First-principles data

[BEEF-vdW on rescaled rev-vdW-DF2 geometries] W in place of one Pt atom 2.3 Å below the Pt(111) surface (remark: the same calculation in rev-vdW-DF2 missed its lab check on pure metals; reference state: run without spin, though it may be magnetic): E_seg (vs. equivalent site 4.6 Å deep, negative when this site is preferred) = -0.15 eV
[r²SCAN+rVV10] polar orthorhombic (Pca21) ZrO₂ with Y on 6.25% of the cation sites and Ta on 6.25% of the cation sites, stress-free, one quasi-random Zr28Y2Ta2O64 cell, uniform polarization reversal with the polar and spacer layers swapping roles (remark: not checked against measurements; the band's highest image may be no saddle; another path to the same state is lower): polarization switching barrier = 97.4 meV per formula unit
[RPBE//rev-vdW-DF2] SiI2N(C(CH3)(NCH3))(CH3) adsorbed on Ru/Si-terminated CsCl-type RuSi(110) (remark: the same calculation in rev-vdW-DF2 missed its lab check): formation energy relative to CH₄(g), NH₃(g), SiH₄(g), HI(g) and H₂(g) = 3.28 eV
[HSE06 (relaxed in HSE06)] O_i in low-density a-InGaZnO₄ (ρ = 5.24 g/cm³), at a site where it rests at charge 0 as a peroxide ion, with O bonded to Zn at 1.96 Å, Zn at 2.10 Å, In at 2.23 Å, and O bonded to Zn at 2.01 Å, In at 2.32 Å, Fermi level at the conduction band minimum, against ½O2 (remark: a learned potential made the glass; not checked against measurements, and a related check on crystals missed; one site in one model): charged-state formation energy (q = 0) = 0.85 eV, charged-state formation energy (q = -1) = 0.19 eV, charged-state formation energy (q = -2) = -1.16 eV
[HSE06 on r²SCAN+rVV10 geometries] GaN in the flat-layer P6_3/mmc-type hexagonal structure (planarity imposed), with Zn on 16.7% and Hf on 16.7% of cation sites, stress-free, one quasi-random Ga32Zn8Hf8N48 cell (remark: not checked against measurements): highest occupied level relative to that of the wurtzite phase, aligned at the anions = 0.33 eV, E_CBM − E_CBM(wurtzite), aligned at the anions = 0.04 eV
[DFT-r2SCAN] 4H-silicon carbide, interstitial oxygen atom complexed with a carbon-on-silicon antisite defect (Oᵢ–C(Si)), 4H polytype, charge 0, on the Si site with 4 C at 1.88 to 1.89 Å and the C site with 4 Si at 1.88 to 1.90 Å (remark: such values missed their lab check): initial-state chemical shift of the carbon 1s binding energy for one atom 0.8 Å from the centre of the defect, referenced to the perfect lattice = 1.62 eV, initial-state chemical shift of the carbon 1s binding energy for one atom 1.2 Å from the centre of the defect, referenced to the perfect lattice = 3.19 eV, initial-state chemical shift of the carbon 1s binding energy for one atom 2.0 Å from the centre of the defect, referenced to the perfect lattice = 0.88 eV, initial-state chemical shift of the carbon 1s binding energy for one atom 2.3 Å from the centre of the defect, referenced to the perfect lattice = 0.82 eV, initial-state chemical shift of the carbon 1s binding energy for one atom 2.6 Å from the centre of the defect, referenced to the perfect lattice = 0.66 eV, initial-state chemical shift of the carbon 1s binding energy for one atom 2.8 Å from the centre of the defect, referenced to the perfect lattice = -0.14 eV
[CCSD(T)//ωB97X-D3(BJ)] the gas-phase ion-pair formation e⁻ + GeI → Ge⁺ + I⁻ + e⁻ (remark: not checked against measurements): Eth (thermochemical, 0 K) = 7.63 eV
[CCSD(T)//ωB97X-D3(BJ)] gaseous AlH(OH)2, name: hydridodihydroxoaluminium (remark: not checked against measurements; the ion is at best metastable): AEA = -0.05 eV, vertical photodetachment energy of the anion = 0.81 eV
[r²SCAN+rVV10] clean (001) surface of C54-TiSi₂, tricarbonyl(trimethylenemethane)ruthenium adsorbed on a full inhibitor layer of acetylacetone (enol) (bound by Hacac → C5H7O2* + H*; 2.6 per nm²), 1.57 nm² cell (remark: the slab has a lower form): closest C···H contact, C of the molecule to H of an inhibitor = 2.64 Å, z-position of the precursor Ru relative to the top heavy atom of the undisturbed layer = 2.0 Å, Bader charge of the adsorbate = -0.04 e
[HSE06-D3(BJ)//r²SCAN+rVV10] bare (111) facet of Cu₂O, ligand transfer O* + SOCl2 → O-SOCl* + Cl*, which hands Cl to a top Cu atom (originally bonded to 1 O), 1.24 nm² cell (remark: not checked against measurements; a higher saddle may lie on the way; a lower path may exist; the path was followed in a higher electronic state; the saddle covers only a later part of the step; the saddle may be that of another motion): transition-state energy relative to the separated reactants = -1.74 eV
[B2GP-PLYP-D3(BJ)//ωB97X-D3(BJ)] SnH(PH₃) + H⁻ channel of DEA to gaseous SnH₂(PH₃) (remark: not checked against measurements): Eth (thermochemical, 0 K) = 2.07 eV
[r²SCAN+rVV10//rev-vdW-DF2] Al(C₂H₅)₃I adsorbed on the Al-terminated Al₃Ta(110) surface (remark: the same calculation in rev-vdW-DF2 missed its lab check): E_form using solid Al and CH₄, HI and H₂ gases as references = 2.06 eV
[PBE0-D3(BJ)//ωB97X-D3(BJ)] gaseous ZnH(OH), name: hydrido(hydroxo)zinc (remark: not checked against measurements): ionization energy without geometry relaxation = 10.88 eV, ionization energy (adiabatic) = 10.54 eV
[HSE06 on r²SCAN+rVV10 geometries] periodic (110) heterostructure of alternating SrTiO₃ and CaZrO₃ perovskite layers, 1 and 1 cation planes in turn, stress-free (remark: not checked against measurements): energy of formation from the perovskites, 0.5 SrTiO₃ + 0.5 CaZrO₃ = 90.2 meV per formula unit
[DFT-r2SCAN] monoclinic HfPdGe (hafnium palladium germanide) in P2₁/m, No. 11, r2SCAN structure, axes b < a < c: Fermi velocity averaged over the Fermi surface = 3.19 ×10⁵ m/s
[DFT-r2SCAN] W at the Σ13 (314̄0)[0001] symmetric tilt grain boundary in hcp Ru, substituting for Ru 2.2 Å from the boundary plane, one solute atom per 0.83 nm² (remark: this method missed its lab check): energy change on moving the solute from a substitutional site in bulk Ru to the segregation site = -0.23 eV